Calculated properties

monoclinic AlInGa2P3As (Pm), neutral V_As, 32-atom cell by GGA-PBEsol (remark: doubtful) => cell spin magnetic moment 0.215 μ_B, largest atomic spin magnetic moment 0.027 μ_B
monoclinic ordered Ga1.5Al0.5O3 (Cm), neutral V_Ga (site 1 of 3), 30-atom cell by PBE+D3(BJ) => cell spin magnetic moment 3 μ_B, largest atomic spin magnetic moment 0.490 μ_B
Sc3AlN4 (R-3m), Cd substituting for Al, 1 in 4 by GGA-PBEsol (remark: doubtful) => cell spin magnetic moment 0.001 μ_B, largest atomic spin magnetic moment 0.000 μ_B
monoclinic ordered In0.4Al0.6P (Cm), neutral V_P (site 1 of 3), 30-atom cell by GGA-PBEsol (remark: doubtful: the moment doesn't fit the electron count, so bands are partly filled on this k-mesh) => cell spin magnetic moment 0.557 μ_B, largest atomic spin magnetic moment 0.031 μ_B
BiSbSe3, Zn_Bi in a sheet, 1 in 7 by GGA-PBEsol (remark: doubtful) => cell spin magnetic moment 0.350 μ_B, largest atomic spin magnetic moment 0.017 μ_B
orthorhombic LiC (Immm), P_C, 1 in 16 by r²SCAN => cell spin magnetic moment 1 μ_B, largest atomic spin magnetic moment 0.225 μ_B
rhombohedral MgAl2O4 (R3m), Hg_Al (4-fold site), 1 in 8 by GGA-PBEsol => cell spin magnetic moment 0.998 μ_B, largest atomic spin magnetic moment 0.219 μ_B
GaAl3P3As (Pmm2), neutral Al vacancy (site 3 of 3), 32-atom cell by DFT-LDA (remark: doubtful: the cell, or its vacuum, may be too small for this result) => cell spin magnetic moment 0.925 μ_B, largest atomic spin magnetic moment 0.303 μ_B
hexagonal HfSiC2 (P63mc), neutral H_i, under +0.8% of biaxial strain in the (0001) plane (on the ordered crystal's own axes), 32-atom cell by DFT-LDA (remark: doubtful) => cell spin magnetic moment 0.043 μ_B, largest atomic spin magnetic moment 0.005 μ_B
orthorhombic Li2GeO3 (Cmc21), F_O (4-fold site), 1 in 18 by r²SCAN => cell spin magnetic moment 1 μ_B, largest atomic spin magnetic moment 0.137 μ_B
monoclinic ordered Sc0.8Al0.2N (C2/m), neutral V_Sc (site 1 of 2), 30-atom cell by r²SCAN (remark: doubtful: the moment doesn't fit the electron count, so bands are partly filled on this k-mesh) => cell spin magnetic moment 1.295 μ_B, largest atomic spin magnetic moment 0.235 μ_B
monoclinic ZnSnO3 (C2/m), Bi_Sn, 1 in 6 by DFT-LDA => cell spin magnetic moment 0.925 μ_B, largest atomic spin magnetic moment 0.221 μ_B